Calculated properties

With r²SCAN+rVV10//rev-vdW-DF2, we obtain for chlorine-assisted activation H₂* + Cl* → HCl* + H* on Mo(110) precovered with 5.3 Cl per nm² (slab cell with a surface area of 1.12 nm²) (remark: not checked against measurements; the layer rearranges into a higher form than its reference, and a lower one may exist; an adsorbed state may be short-lived) a reaction energy (each species adsorbed separately) of 0.94 eV.